DFT results

Task: estimate the r2SCANh result for A15 Nb3Ir.
Answer: magnetic moment 0.00 μ_B/atom

Q: What does GGA-PBE give for stibnite antimony trisulfide (remark: of the electrons alone, at long wavelengths)?
A: The optical refractive index is 3.32 and the birefringence δ is 1.05.
Experimentally, it has a refractive index of 4.49 (stibnite, single crystal, at 589 nm, smaller of two measured principal indices) and a size of the birefringence of 0.22 (stibnite, single crystal, at 656 nm, difference of two measured principal indices).